Computed values

Ti5Rh [C2/m] by DFT-PBEsol => heat of formation -0.3 eV/atom